Computed values

- ferroelectric TaLiO₃ [R3c], Co atom occupying a Ta lattice site: r²SCAN (remark: this charge state isn't settled) QTAIM charge of the Co atom with the defect in the +6 charge state 1.76 e, QTAIM charge of the Co atom with the defect in the +3 charge state 1.79 e, QTAIM charge of the Co atom with the defect in the -2 charge state 1.56 e